r2SCAN ΔSCF on r2SCAN+rVV10 geometries run on bare W(110), N atom (in H3N2; bonded to H and N, and to 2 W of the surface) of the adsorbed product of the step N2H4 → NHNH2* + H* (N2H4 dissociates at a bond to H), coverage 0.88 per nm² (remark: not checked against measurements; the product may have lower forms) finished: core-level N 1s binding-energy shift (relative to N bonded to 2 H and N in gaseous N2H4, after adding the adsorbate-free surface's work function) = -1.53 eV, initial-state part of the N 1s shift (relative to N bonded to 2 H and N in gaseous N2H4, after adding the adsorbate-free surface's work function) = 2.49 eV, final-state (screening) part of the N 1s shift (relative to N bonded to 2 H and N in gaseous N2H4, after adding the adsorbate-free surface's work function) = -4.02 eV
DD-r2SCAN run on GaN, Li_Ga–P_N, energetically preferred configuration in each charge state (remark: not checked against measurements) finished: lowest principal value of the elastic dipole (positive if it expands the crystal) (charge -2, Fermi level at the valence band top) = 16.8 eV, middle principal value of the elastic dipole (positive if it expands the crystal) (charge -2, Fermi level at the valence band top) = 16.8 eV, highest principal value of the elastic dipole (positive if it expands the crystal) (charge -2, Fermi level at the valence band top) = 20.1 eV
r²SCAN run on monoclinic HfO2 [P21/c], La on Hf's site next to interstitial H, in its lowest form at each charge (remark: not checked against measurements) finished: transition level above valence band (0/-2) = 3.36 eV, pressure coefficient of the transition level's height above the valence band (0/-2) = 10 meV/GPa, pressure coefficient of the transition level's depth below the conduction band (0/-2) = -4 meV/GPa
r2SCAN+rVV10 run on EtSH adsorbed on AlN(0001), with OH on three in four of the top Al atoms and H2O on the rest, undissociated, 1.00 molecules/nm² (remark: the slab has an unscreened polarization field; the surface is metastable, as it has a lower form) finished: shortest hydrogen bond (S-H···O, from the adsorbate's H to the acceptor) = 2.04 Å, largest change in S-H bond length on adsorption = 0.010 Å
r²SCAN run on amorphous 5:1:6 indium-gallium-zinc oxide, Zn atom (bonded to 4 O; 3.27 Å from the defect) at an O vacancy holding one H (charge +1; as H on metal; the missing O was bonded to 1 In and 2 Zn; nearest metals Zn at 1.9 Å, Zn at 2.0 Å, In at 2.3 Å, Zn at 2.8 Å and Zn at 3.1 Å) (remark: such values missed their lab check; a learned potential made the glass; includes a lasting rearrangement of the glass) finished: quadrupole coupling C_Q of ⁶⁷Zn = 26.1 MHz, field-gradient asymmetry η = 0.56
r2SCAN+rVV10 run on amorphous Ta2O5 with a surface OH density of 4.7 nm⁻², surface O atom (bonded to Ta, and to Ta of the adsorbate; 0.8 Å below the adsorbate-free surface's top heavy atom) beside the adsorbed product of the step O-H* + O-Ta(NtBu)(NEt2)2* → (O)2Ta(NtBu)(NEt2)* + HNEt2 (earlier: Ta(NtBu)(NEt2)3 binds at O-H and loses NEt2 as HNEt2), adsorbed at an areal density of 0.79/nm² (remark: one small patch, and a learned potential made the glass; the surface is metastable, as it has a lower form; the product may have lower forms) finished: bond length O-Ta = 1.86 Å, bond length O-Ta (to the adsorbate) = 2.03 Å
harmonic transition-state theory on r2SCAN+rVV10//rev-vdW-DF2 run on decomposition of adsorbed AlCp(CH3CH(CH2)CH3)2 to adsorbed AlCp(CH3CH(CH2)CH3) and adsorbed CH3CH(CH2)CH3 on the Al/Rh-terminated (110) surface of RhAl (remark: the same calculation in rev-vdW-DF2 missed its lab check on barriers; an adsorbate's ring lies on the surface, and has nearly left its metal) finished: log10 of the forward rate constant in s⁻¹ (200 °C) = 8.1, log10 of the forward rate constant in s⁻¹ (300 °C) = 8.8, log10 of the forward rate constant in s⁻¹ (400 °C) = 9.3, log10 of the backward rate constant in s⁻¹ (300 °C, per site at unit coverages) = 6.3
HSE06 ΔSCF on r2SCAN geometries run on rhombohedral perovskite LaAlO3, point defect Sn_Al, charge -1, atom: Sn with 6 O at 2.11 to 2.20 Å, part of the defect (remark: such values missed their lab check, which had only other elements) finished: core-level Sn 3d binding-energy shift (relative to Sn on Al's site at charge +1) = -1.78 eV
r²SCAN run on polar orthorhombic (Pca21) ZrO2 with uncompensated vacancies on 1.56% of the O sites, clamped to the polar phase's (001) plane at -2% biaxial strain, in its own lowest orientation, Zr32O63 cell (remark: not checked against measurements) finished: shortest edge of the pseudocubic cell = 4.971 Å, middle edge of the pseudocubic cell = 5.178 Å, longest edge of the pseudocubic cell = 5.300 Å
r2SCAN+rVV10 run on Si(100)-(2×1), with one H on each dimer atom, reaction Si-H* + Zr(MeCp)2Me(OMe) → Si-Zr(MeCp)2(OMe)* + CH4 (ligand exchange on a hydrogen-ended surface), 1.18 nm² cell finished: length of the new Zr-Si bond in the product = 2.99 Å
B2GP-PLYP-D3(BJ)//ωB97X-D3(BJ) run on the gas-phase dissociative electron attachment e⁻ + ZrCl3(hmds) → ZrCl3 + hmds⁻, hmds: bis(trimethylsilyl)amido (remark: not checked against measurements) finished: thermochemical threshold energy at 0 K = 2.31 eV
RPBE run on Ru at the coincidence-site interface formed by Rh(111) and wurtzite-type AlN(000-1) with N termination, 1 solute per 0.75 nm², 4:3 surface unit cell match, twist angle 30°, AlN strain -0.1% and -0.1% (remark: the same calculation in r2SCAN missed its lab check; an idealized interface, with no sites tried inside the AlN) finished: Rice-Wang change in the work of separation per solute atom (negative if embrittling) (solute on the Rh fracture surface) = -0.02 eV
r2SCAN ΔSCF on r2SCAN+rVV10 geometries run on hydroxyl-covered (0001) face of alpha-Al2O3 bearing 15.3 bridged OH groups per square nanometre, C atom (in a molecule with no bond to the surface; bonded to 2 H, N and C; one of 4 alike) of intact adsorbed Hf(NEtMe)4, adsorbed at an areal density of 0.73/nm² (remark: not checked against measurements) finished: core-level C 1s binding-energy shift (relative to C bonded to 2 H, N and C in gaseous Hf(NEtMe)4) = -0.73 eV, initial-state part of the C 1s shift (relative to C bonded to 2 H, N and C in gaseous Hf(NEtMe)4) = 0.13 eV, final-state (screening) part of the C 1s shift (relative to C bonded to 2 H, N and C in gaseous Hf(NEtMe)4) = -0.86 eV
DD-r2SCAN run on anatase TiO2 [I41/amd], Ni on Ti's site, net spin 2 μB at charge +2 and 1 μB at charge +1 (remark: the same atoms are lower as another defect; the host also self-traps holes; from an extrapolated curve; such barriers missed their lab check, and real ones can be far lower) finished: classical capture barrier from the configuration-coordinate curves (hole capture at charge +1) = 0.03 eV, Marcus capture barrier (hole capture at charge +1) = 0.03 eV
r2SCAN+rVV10 run on bare Ru(0001), surface Ru atom (bonded to 9 Ru, and to Hf of the adsorbate; 0.1 Å below the adsorbate-free surface's top heavy atom) beside intact adsorbed Hf(OtBu)4, coverage 0.63 per nm² finished: shortest bond length Ru-Ru = 2.54 Å, longest bond length Ru-Ru = 2.86 Å, bond length Ru-Hf (to the adsorbate) = 2.59 Å
PBEsol on HSE06 geometries run on BN [F-43m], C on B's site next to C on B's site, charge -1, spin 1/2, about C1 symmetry, nucleus: N with 3 B at 1.47 to 1.49 Å, 1.95 Å from the atom with the most spin (remark: this charge is never the stable one) finished: isotropic ¹⁴N hyperfine coupling a = 70.4 MHz, axial ¹⁴N hyperfine coupling b (A∥ = a + 2b) = 13.4 MHz, quadrupole coupling eQVzz/h of ¹⁴N = -1.16 MHz, net spin on the atom (in its Voronoi cell) = 0.238 electrons
rev-vdW-DF2 run on clean wz-ZnO(10-10) surface, ordered monolayer of the thiol C11H22S (R-SH → RS* + H*, R = undec-10-enyl, H* on a surface anion), molecules packed at 4.47 per nm², 3 to a cell (remark: this kind of calculation missed its lab check; such changes were mostly too negative) finished: change in work function on coating (the step in the vacuum level, with no band bending) = -0.43 eV
rev-vdW-DF2 run on the reaction Ni(tmeda)(C2H4)Cl* → Ni(tmeda)Cl* + C2H4* on Al-terminated Ni2Al3(10-11), tmeda: tetramethylethylenediamine (remark: this method puts whole depositions too far uphill) finished: reaction energy (each species adsorbed separately) = -2.11 eV
r2SCAN-D4/SMD//B3LYP-D4 run on the aqueous cleavage of the Ga-O bond of Ga(OH)F(H2O)-OGa(OH)2(H2O) (a cluster model of Ga2O3) by HF2⁻, 3 further explicit waters, etchant at 1 mol/L, a path on which the metal first binds the new group (remark: this method missed its lab check; includes the metal's uptake of water; the metal may hold too few waters; forms with a further bridge, which can be much lower, were left out) finished: Gibbs energy of the reactant complex relative to the separated reactants (25 °C) = -33.2 kJ/mol, Gibbs energy of the first transition state relative to the separated reactants (Ga-F forms, 25 °C) = -11.5 kJ/mol
r2SCAN+rVV10 on rev-vdW-DF2 geometries run on pristine Ag(111), ordered monolayer of the sulfonic acid C4H10O3S (R-SO3H → RSO3* + ½ H2, R = butyl) (remark: not checked against measurements; a small difference, which magnifies errors) finished: reaction energy per added molecule (on going from 3.47 to 3.97 per nm², negative if favourable) = -1.5 eV, reaction energy per added molecule (on going from 3.97 to 4.63 per nm², negative if favourable) = -1.4 eV
HSE06-D3(BJ)//r2SCAN+rVV10 run on fluorinated bixbyite In2O3(111), with 10.1 F per nm², etch step *InF4 + HCl(g) → *InF4-Cl + H (on 1 F) (HCl splitting its H-Cl bond), 1.78 nm² cell (remark: not checked against measurements; other bonds change too; the product isn't quite the equation's; the surface has many forms, and lower ones may exist) finished: reaction energy (from the separated reactants to the product) = -0.78 eV
r²SCAN run on amorphous 1:4:1 indium-gallium-zinc oxide, In atom (neighbours O at 2.10, 2.14, 2.14 and 2.18 Å; H at 1.90 Å; nearest metal Ga at 3.20 Å; 1.9 Å from the defect) at interstitial H (charge -1; as H on metal; nearest metals In at 1.9 Å, In at 2.1 Å, Ga at 2.8 Å, In at 3.0 Å and Ga at 3.0 Å) (remark: not checked against measurements; a learned potential made the glass; usually not the lowest form at this charge; without the cell's charged background, about 0.2 eV higher per unit of positive charge; with the core hole its sign may differ) finished: initial-state In 1s binding-energy shift (relative to its element's mean in the defect-free film) = 0.34 eV, initial-state In 1s binding-energy shift (relative to the same atom without the defect) = -0.34 eV
TASK on r2SCAN geometries run on bulk InAs (F-43m) in which 3.12% of the indium sites are occupied by calcium (impurity density 5.6×10²⁰ cm⁻³), neutral dopant repeated periodically, cell clamped at the dopant-free r2SCAN+rVV10 lattice, SO coupling ignored (remark: not checked against measurements) finished: Fermi level below the valence band edge = 0.162 eV, Fermi level below the conduction band edge = 0.926 eV
r2SCAN-D4//ωB97X-D3(BJ) run on an intermediate of the gas-phase ligand exchange Ir(CH2CHCHCH2)Cp + AlCl3 → Ir(CH2CHCHCH2)Cl + AlCpCl2, singlet, with both the old and the new bonds (remark: not checked against measurements) finished: enthalpy at 298 K relative to the separated reactants = -11.6 kJ/mol
HSE06 on r2SCAN geometries run on amorphous In-Zn oxide (In:Zn = 1:5), O atom (bonded to 4 Zn; 2.94 Å from the defect) at an O vacancy (charge +2; the missing O was bonded to 4 Zn; nearest metals Zn at 1.9 Å, Zn at 2.2 Å, Zn at 2.5 Å, Zn at 2.5 Å and Zn at 3.3 Å) (remark: such values missed their lab check; a learned potential made the glass) finished: quadrupole coupling C_Q of ¹⁷O = 3.89 MHz
r2SCAN molecular dynamics run on α-cristobalite SiO2(101), 2.4 nm⁻² OSiMe3 + 2.4 nm⁻² OH, recoil ejection of OH from the surface, one run with OH recoiling as a unit at an initial 7.402 eV along the outward normal, bound to the surface by 1 O–Si bond, its O starting 4.38 Å below the uppermost atom, 1.63 nm² supercell at 0 K finished: kinetic energy of the OH along the normal (at 6.15 fs) = 5.53 eV, kinetic energy of the OH along the normal (at 13.6 fs) = 3.32 eV, kinetic energy of the OH along the normal (at 22.52 fs) = 1.92 eV, kinetic energy of the OH along the normal (at 34.52 fs) = 1.21 eV, kinetic energy of the OH along the normal (at 49.52 fs) = 0.82 eV, kinetic energy of the OH along the normal (at 67.52 fs) = 0.59 eV
r²SCAN run on non-crystalline In-Zn oxide of metal composition In:Zn = 5:1, In atom (bonded to 6 O; to 5 O without the defect; 3.84 Å from the defect) at an O vacancy holding one H (charge -1; as H on metal; the missing O was bonded to 3 In; nearest metals In at 1.7 Å, In at 2.0 Å, In at 2.3 Å, In at 2.9 Å and Zn at 3.4 Å) (remark: not checked against measurements; a learned potential made the glass; the structure isn't a minimum in HSE06; it may ionize in a larger cell; metals trap two of the electrons, and in HSE06 such forms are almost never as stable as charge +1; without the cell's charged background, about 0.2 eV higher per unit of positive charge; with the core hole its sign may differ) finished: initial-state In 1s binding-energy shift (relative to its element's mean in the defect-free film) = -0.04 eV, initial-state In 1s binding-energy shift (relative to the same atom without the defect) = -0.31 eV
r²SCAN run on tetragonal PbTiO3 [P4mm], Cd on Ti's site finished: distance from the Cd atom to its nearest neighbour, O (charge 0) = 2.16 Å, displacement of the Cd atom from the lattice site (charge 0) = 0.15 Å
r²SCAN run on non-crystalline Ga-Zn oxide of metal composition Ga:Zn = 5:1, Ga atom (bonded to 4 O at 1.80 to 1.90 Å), sample 7, generated by quenching, no defect introduced (remark: such values missed their lab check; a learned potential made the glass) finished: quadrupole coupling C_Q of ⁷¹Ga = 15.7 MHz, field-gradient asymmetry η = 0.34
DD-RSH-CAM run on BiSbTe3 [#10], point defect Ge_Te, ordered alloy, Wyckoff 2n, coordinated by 1 Sb and 2 Bi at an average distance of 3.04 Å (remark: an unsure finite-size correction; spin-orbit coupling matters here, and is left out; this method missed its lab check) finished: transition level above valence band (0/-2) = 0.02 eV, transition level below conduction band (0/-2) = 0.45 eV
PBEsol on HSE06 geometries run on cubic Y2O3 [#206], F_O–Vac_Y, charge -1, spin 1/2, on the Y site with 6 O at a mean 2.28 Å, about C1 symmetry, nucleus: Y with 6 O at 2.21 to 2.37 Å, 2.28 Å from the atom with the most spin (remark: this charge is never the stable one; the isotropic part lacks core polarization) finished: isotropic ⁸⁹Y hyperfine coupling a = 6.38 MHz, axial ⁸⁹Y hyperfine coupling b (A∥ = a + 2b) = -0.18 MHz
r2SCAN+rVV10 run on freestanding (011)-oriented monoclinic Hf0.5Zr0.5O2 (P21/c) thin film with a thickness of 8 cation layers, 1 NH3 adsorbed on each side of the slab per 38 Å² cell, alternating Hf and Zr cation planes (remark: not checked against measurements; sensitive to the arrangement of H) finished: change from the bulk in the spacing between cation layers 1 and 2 (counted from the face with the higher vacuum level) = -8.4 %, change from the bulk in the spacing between cation layers 2 and 3 (counted from the face with the higher vacuum level) = 2.8 %, change from the bulk in the spacing between cation layers 3 and 4 (counted from the face with the higher vacuum level) = -1.3 %, change from the bulk in the spacing between cation layers 4 and 5 (counted from the face with the higher vacuum level) = 0.9 %, change from the bulk in the spacing between cation layers 5 and 6 (counted from the face with the higher vacuum level) = -1.4 %, change from the bulk in the spacing between cation layers 6 and 7 (counted from the face with the higher vacuum level) = 2.9 %